1 ML H(fcc)/Ru(0001), Ru atom (bonded to 4 O) of intact adsorbed RuO4, coverage 0.99 × 10¹⁴ cm⁻²; r²SCAN on r²SCAN+rVV10 geometries (remark: at best metastable, as a reacted form is lower); Bader charge on Ru in the ground state 2.01 e; atoms-in-molecules (AIM) charge on Ru with the core vacancy present and its charge counted 1.51 e; change in adsorbate Bader electron population from the ground state to the core-hole state (overestimates electron transfer) 1.10
an extra Ru atom in amorphous Ta3N5, charge +2, mean over cells; r²SCAN (remark: a learned potential made the glass); Bader charge of Ru at the migration saddle point 0.88 e; total magnetic moment at the transition state of migration 0 Bohr magnetons; nearest-neighbor distance of Ru at the transition state of migration 1.97 angstrom; E_strain of the glass (transition state of migration) 3.21 eV
extra Ru atom in borosilicate glass with four B to 15 Si, charge q = +1, average of all cells; r²SCAN (remark: the glass is a bond-switching model); Bader charge of Ru at the migration saddle point 0.82 e; total magnetic moment at the transition state of migration 3 Bohr magnetons; nearest-neighbor distance of Ru at the transition state of migration 2.29 angstrom; E_strain of the glass (transition state of migration) 0.40 eV
Ru at an Ta site in a-TaC, mean value over the sites sampled; r²SCAN (remark: a learned potential made the glass); net Bader charge of Ru 0.11 e; QTAIM atomic volume of Ru 16.1 Å3; magnetic moment of the ruthenium atom, m(Ru) 0.0 Bohr magnetons; shortest Ru–X distance (X = any atom) 2.09 angstrom